DFT results

- reaction Al(iPr-amd)(CH3)* → Al(iPr-amd)* + CH3* on Al/Cu-terminated θ-CuAl2(101), iPr-amd: N,N'-diisopropylacetamidinate: harmonic transition-state theory on rev-vdW-DF2 (remark: this method missed its lab check on barriers) lg(k$_{fwd}$/s⁻¹) at 200 °C 6.9, lg(k$_{fwd}$/s⁻¹) at 300 °C 8.0, lg(k$_{fwd}$/s⁻¹) at 400 °C 8.9, log10 k$_{b}$ (s⁻¹ per site, unit coverages) at 300 °C 9.9
- bond cleavage in Si$_{2}$Cl$_{6}$* giving SiCl$_{2}$SiCl$_{3}$* + Cl* on Si-terminated C54-TiSi$_{2}$(111) after preadsorption of 5.1 I atoms nm⁻², in-plane cell area 1.36 nm²: harmonic transition-state theory on RPBE//rev-vdW-DF2 (remark: the layer rearranges into a higher form than its reference, and a lower one may exist; only an estimate, as no saddle converged; may be too fast, as any rise to the separated fragments isn't counted; the reactant is unbound in this method, so this means little) lg(k$_{fwd}$/s⁻¹) at 200 °C -25.7, lg(k$_{fwd}$/s⁻¹) at 300 °C -19.1, lg(k$_{fwd}$/s⁻¹) at 400 °C -14.5
- the reaction SiH(CH3)3* → Si(CH3)3* + H* on Ir(111) precovered with 3.1 acac per nm², 1.61 nm² cell, acac: acetylacetonate: harmonic transition-state theory on optB88-vdW//rev-vdW-DF2 (remark: the same calculation in rev-vdW-DF2 missed its lab check on clean surfaces' barriers; the layer has a lower arrangement that the search missed; the barrier may be too high, as the path starts above the reactants' lowest state; the layer rearranges into a higher form than its reference, and a lower one may exist; the search may have missed a lower arrangement of the layer; may be too fast, as any rise to the separated fragments isn't counted) lg(k$_{fwd}$/s⁻¹) at 200 °C -3.7, lg(k$_{fwd}$/s⁻¹) at 300 °C -1.4, lg(k$_{fwd}$/s⁻¹) at 400 °C 0.2, log10 of the reactive sticking probability at 300 °C, assuming no blocking by the layer -13.4
- I transfer from adsorbed SiHI$_{3}$ to the Mo/Si-terminated tetragonal MoSi$_{2}$(110) surface to give SiHI$_{2}$* and I*: harmonic transition-state theory on r2SCAN+rVV10//rev-vdW-DF2 (remark: the same calculation in rev-vdW-DF2 missed its lab check on barriers; it probably has a faster way to split; further bonds break past the saddle) lg(k$_{fwd}$/s⁻¹) at 200 °C 9.4, lg(k$_{fwd}$/s⁻¹) at 300 °C 9.9, lg(k$_{fwd}$/s⁻¹) at 400 °C 10.3, log10 k$_{b}$ (s⁻¹ per site, unit coverages) at 300 °C 4.1, log10 of the reactive sticking probability at 300 °C 0.0